First-principles data

| Formula | Symmetry | Theory | Heat of formation [eV atom⁻¹] | observed |
|---|---|---|---|---|
| Hg3SeS2 | Imm2 | r²SCAN+rVV10 | -0.2 | - |
| Ag$_{3}$NSeO$_{3}$ | R3c | HSE | 0.0 | - |
| Y$_{3}$Pd | Pnma | r²SCAN | -0.5 | - |
| Ni14AlSn | P4/mmm | r²SCAN | -0.1 | - |
| CaMn$_{2}$O$_{4}$ | Fddd | r²SCAN+U | -2.4 | - |
| HfNbC$_{2}$ | R$\bar{3}$m | r²SCAN | -0.9 | - |
| BaMnS$_{2}$ | Pnma | r²SCAN+rVV10 | -1.8 | - |
| gamma-Y$_{2}$Si$_{2}$O$_{7}$ | - | r²SCAN | -3.5 | - |
| RbLuMgS$_{3}$ | Cmcm | r²SCAN | -1.9 | - |
| MgHg$_{2}$Se$_{3}$ | Cc | r²SCANh | -0.7 | - |
| PtSn$_{4}$ | Ccce | GGA-PBEsol | -0.3 | - |
| cubic double perovskite Ba$_{2}$YbTaO$_{6}$ | - | r²SCAN | -3.4 | - |
| G-phase Ta6Fe16Si7 | Fm-3m | r²SCAN | -0.3 | - |
| chalcopyrite ZnGeP$_{2}$ | I$\bar{4}$2d | r²SCANh | -0.3 | formation enthalpy = -96.7 kJ/mol, or -0.251 eV/atom |
| BaRhBi | Pnma | r²SCAN | -0.6 | - |
| Na$_{2}$SO$_{4}$ | Pnma | r²SCAN+rVV10 | -2.0 | Na2SO4 (II): formation enthalpy = -330.9 kcal/mol (298 K) |